First-principles data

r2SCAN+U run on Rb2TlVOF5 (space group I4mm) finished: electron density-of-states effective mass = 16 mₑ, effective density of states for electrons at room temperature = 1.5e+21 cm⁻³, spacing of the two lowest conduction bands in the spin channel of the CBM = 0.00 eV, separation between E_c↑ and E_c↓ = 0.76 eV, effective hole mass = 40 mₑ, hole density-of-states effective mass = 15 mₑ